Calculated properties

formula	symmetry	system	functional	remark	result
amorphous InZnO_x (In/Zn = 2/1)	-	O atom (neighbours In at 2.10 Å (which has 6 O), In at 2.18 Å (6 O), In at 2.23 Å (6 O); 2.8 Å from the defect) at an O vacancy (charge +1; the missing O was bonded to 3 In; nearest metals In at 2.0 Å, In at 2.1 Å, In at 2.9 Å, In at 3.2 Å and In at 3.7 Å)	r²SCAN	not checked against measurements; a learned potential made the glass; it may ionize in a larger cell; this form is never the stable one in HSE06	isotropic ¹⁷O hyperfine coupling -61.5 MHz; principal ¹⁷O hyperfine value (smallest in size) -55.5 MHz; principal ¹⁷O hyperfine value (middle in size) -56.2 MHz; principal ¹⁷O hyperfine value (largest in size) -72.8 MHz
the reaction CHOH* → CH* + OH* on Al-terminated γ-TiAl(110)	-	-	rev-vdW-DF2	not checked against measurements	reaction energy (each species adsorbed separately) -2.08 eV
hydrogen interstitial (H_i) in a-In-Ga-Zn-O with In:Ga:Zn = 3:2:1	-	charge -1, as a hydroxyl whose O is bonded to Zn at 2.10 Å, In at 2.30 Å, In at 2.47 Å, In at 2.58 Å, with the next O 1.85 Å from H	r²SCAN	a learned potential made the glass; this method's wavenumbers just missed their lab check	harmonic O-H stretch wavenumber 3492 cm-1; O-H bond length 0.975 Å; Bader charge of H 0.57 e
reaction MoCl5* + SiH3* → MoCl4* + SiH3Cl* on Si-terminated hexagonal MoSi2(10-11)	-	-	r2SCAN+rVV10//rev-vdW-DF2	the same calculation in rev-vdW-DF2 missed its lab check; the surface itself rearranges; close to its periodic image, so may depend on the cell's size; only an estimate, as no saddle converged	activation barrier from the separately adsorbed reactants 1.37 eV
TaN	P-62m	V_N–O complex, O next to 5 Ta	RPBE on rescaled r2SCAN geometries	not checked against measurements	binding energy of interstitial O to the vacancy (positive if they attract, without zero-point energy) 1.77 eV; binding energy of interstitial O to the vacancy (positive if they attract, with zero-point energy from r2SCAN) 1.80 eV
zinc-blende AlP	F-43m	germanium substituting for phosphorus (Ge_P)	r²SCAN	the spin is unsure	unpaired electrons (charge 0) 1; unpaired electrons (charge -1) 0.0; local moment on the Ge atom (charge 0, in its PAW sphere) 0.22 μB
near-interface Ge dangling bond backed by three Ge, GeO2 on Ge(001)	-	0.9 Å into the Ge from interface 1, total charge +1, reaction: Ge-H + H in a bond of the channel → bare Ge + H2	HISS + transition-state theory with a kT/h prefactor	one path at one site in one model; an end point may not be fully relaxed; more than one step, with one saddle converged; the reactants have a lower arrangement; not checked against measurements	log10 of the zero-point-corrected forward rate per second (at 125 °C) -1.0; log10 of the zero-point-corrected forward rate per second (at 400 °C) 4.9
OH-terminated α-cristobalite SiO2(101) (single silanols, 4.9 OH/nm²)	-	reaction O-[C3H9Si]* + Ru(EtCp)2 → O-Ru(EtCp)* + [C3H9Si]EtCp (Ru(EtCp)2 = bis(ethylcyclopentadienyl)ruthenium) at a full inhibitor layer of (dimethylamino)trimethylsilane (bound by SiMe3(NMe2) + H* → SiC3H9* + C2H7N; 2.5 per nm²), less one molecule per cell,, 1.63 nm² cell	HSE06-D3(BJ)//r2SCAN+rVV10	not checked against measurements	reaction energy (from the separated reactants to the adsorbed products) 2.63 eV
isolated neutral Cd–Te diatomic system	-	lowest electronic state found, positive if the Te end is positive	scalar-relativistic r2SCAN	-	dipole moment (1.4 Å apart) -1.42 D; dipole moment (1.5 Å apart) -1.90 D; dipole moment (1.6 Å apart) -2.32 D; dipole moment (1.8 Å apart) -3.09 D; dipole moment (2 Å apart) -3.77 D; dipole moment (2.2 Å apart) -4.36 D
non-crystalline In–Ga–Zn oxide with [In]:[Ga]:[Zn] = 1:1:4	-	O atom (bonded to 1 Ga and 3 Zn; 3.12 Å from the defect) at an O vacancy holding one H (charge +1; as H on metal; the missing O was bonded to 1 Ga and 3 Zn; nearest metals Ga at 1.7 Å, Zn at 1.9 Å, Zn at 2.5 Å, Zn at 2.6 Å and Zn at 3.2 Å)	r²SCAN	such values missed their lab check; a learned potential made the glass; includes a lasting rearrangement of the glass	quadrupole coupling C_Q of ¹⁷O 3.25 MHz; field-gradient asymmetry η 0.49
BaTiO3 crystallized in a perovskite lattice	-	(001) film clamped to the lattice of SrVO3, space group P4mm, pseudocubic axes a ≤ b, single domain at 0 K and fixed strain	GGA-PBEsol	the same calculation in r2SCAN+rVV10 missed its lab check; the cell is polar, so this may be a frozen ferroelectric's response	permittivity between fields of ±1 MV/cm (normal to the film) 18.0; polarization induced by 1 MV/cm (normal to the film, in the stiffer sense) 1.50 μC/cm²; energy density stored at 1 MV/cm (normal to the film, in the stiffer sense) 0.74 J/cm³
HfZrO4	Pc	arsenic diffusing interstitially, an ordered alloy, path: the lowest for long-range travel along one line, charge -1	GGA-PBEsol	not checked against measurements	migration barrier 0.65 eV
SiHCl⁺ formation from gas-phase SiHClI (e⁻ + SiHClI → SiHCl⁺ + I + 2e⁻)	-	-	CCSD(T)//ωB97X-D3(BJ)	not checked against measurements	thermochemical threshold energy at 0 K 10.98 eV
one boron atom introduced into the amorphous Ta2N structure	-	mean over cells	r2SCAN on a learned potential's geometries	an unconverged hop may be higher; a learned potential made the glass	mean hop length along the easiest endless path 1.5 Å
loss of one H atom from adsorbed SiH2F2 to the Ni/Si-terminated NiSi(111) surface, leaving SiHF2* and H*	-	-	optB88-vdW//rev-vdW-DF2	the same calculation in rev-vdW-DF2 missed its lab check	activation barrier from the adsorbed reactant 0.27 eV; energy of the transition state relative to the gas-phase reactant -0.06 eV
the gas-phase dissociative ionization e⁻ + BiMe → Bi + CH3⁺ + 2 e⁻	-	-	B2GP-PLYP-D3(BJ)//ωB97X-D3(BJ)	not checked against measurements	thermochemical threshold energy at 0 K 11.51 eV